At the DFT-PBE level, monoclinic SiGe3S8 (#5) shows a mean distance from Ge to its 4 nearest neighbours of 2.261 Å. At the DFT-r2SCAN level, monoclinic GeC2Si3N8 (#6) shows a mean distance from Ge to its 4 nearest neighbours of 1.829 Å and a mean distance from C to its 4 nearest neighbours of 1.545 Å. According to DFT-PBEsol, monoclinic Si4GeC3 (#8) has a mean distance from Ge to its 4 nearest neighbours of 2.236 Å and a mean distance from C to its 4 nearest neighbours of 1.953 Å. According to DFT-PBEsol, monoclinic SnGe2O6 (#5) has a mean distance from Ge to its 4 nearest neighbours of 1.759 Å. At the DFT-PBE level, hexagonal SiGeO4 (#173) (remark: doubtful) shows a mean distance from Ge to its 4 nearest neighbours of 1.761 Å. At the rVV10 level, orthorhombic SnMgGe2O4 (#38) shows a mean distance from Ge to its 4 nearest neighbours of 2.133 Å. At the DFT-PBEsol level, thortveitite-type In2Ge2O7 (C2/m) shows a mean distance from Ge to its 4 nearest neighbours of 1.758 Å. At the DFT-r2SCAN level, monoclinic SnGe2N4 (#11) shows a mean distance from Ge to its 4 nearest neighbours of 1.851 Å and a mean distance from Sn to its 4 nearest neighbours of 2.016 Å. According to DFT-r2SCAN, monoclinic ZnMgGeO4 (#12) has a mean distance from Ge to its 4 nearest neighbours of 1.773 Å. According to DFT-PBEsol, monoclinic SnSi5Ge5C (#6) has a mean distance from Ge to its 4 nearest neighbours of 2.416 Å and a mean distance from C to its 4 nearest neighbours of 2.126 Å. According to DFT-PBEsol, monoclinic GeCSi10 (#8) has a mean distance from Ge to its 4 nearest neighbours of 2.284 Å and a mean distance from C to its 4 nearest neighbours of 2.075 Å. At the DFT (LDA) level, monoclinic Hf3Sn4GeN8 (#6) shows a mean distance from Ge to its 4 nearest neighbours of 1.865 Å and a mean distance from Hf to its 4 nearest neighbours of 2.037 Å. At the DFT-PBE level, Be4Si3GeAs4P4 (Cm) shows a mean distance from Ge to its 4 nearest neighbours of 2.420 Å and a mean distance from Si to its 4 nearest neighbours of 2.349 Å. According to DFT-PBEsol, monoclinic GeSiN2O (#9) has a mean distance from Ge to its 4 nearest neighbours of 1.814 Å. According to DFT-r2SCAN, monoclinic PbSi5Ge4C2 (#8) has a mean distance from Ge to its 4 nearest neighbours of 2.385 Å and a mean distance from C to its 4 nearest neighbours of 2.149 Å.